We ran r2SCAN+U on buetschliite-type K₂Mn(SeO₃)₂ (remark: without LO-TO splitting) and found that its highest Γ-point phonon frequency is 815 cm-1.
When hexagonal MoSeS (molybdenum sulfide selenide) (space group P-6m2) is calculated with r2SCAN+rVV10 and r2SCAN, the electron polaron coupling constant α is 0.024, the polaron binding energy E_pol (electron) is 0.90 meV, the electron-polaron mass m_pol is 0.65 mₑ, the Fröhlich coupling constant α for holes is 0.023, the hole polaron binding energy is 0.87 meV and the hole polaron effective mass is 0.82 mₑ.
When ZnO (space group P63mc) is calculated with r2SCAN (remark: signs depend on the cell's orientation), the r33 Pockels coefficient is 4.28 pm/V, the r13 Pockels coefficient is -2.13 pm/V and the r51 Pockels coefficient is -2.01 pm/V.
When rhombohedral Sc₂S₃ (scandium(III) sulfide) (space group R-3) (at T = 300 K) is calculated with r2SCAN, the phonon frequency below which 50% of the heat is carried is 65 cm-1 and the phonon frequency below which 90% of the heat is carried is 166 cm-1.
When monoclinic Tl₂BeBr₄ (space group P2₁/m) is calculated with r2SCAN+rVV10, the rms atomic displacement of thallium per Cartesian direction at 0 K is 0.050 Å, the rms atomic displacement of beryllium per Cartesian direction at 0 K is 0.073 Å and the rms atomic displacement of bromine per Cartesian direction at 0 K is 0.055 Å.
When trigonal Mg₂Ga₂SeS₄ (space group P-3m1) is calculated with HSE06, the electronic contribution to the dielectric constant is 5.29, the refractive index n is 2.30, the refractive index anisotropy (Δn) is 0.062, the sub-bandgap reflectance is 0.155 and the electronic polarizability αe is 26.0 Å³ per formula unit.
We ran r2SCAN on tetragonal Ba₂Ag₂SeSF₂ (space group P4mm) (remark: without LO-TO splitting) and found that its highest Γ-point phonon frequency is 283 cm-1.
We ran r2SCAN on orthorhombic K₃Na₄Si₃(BF₄)F₁₈ (space group Imm2) (remark: has imaginary modes) and found that its largest imaginary phonon frequency is -27 cm-1, its highest lattice vibrational frequency is 1124 cm-1 and its zone-center wavenumber νLO of the highest longitudinal mode is 1124 cm-1.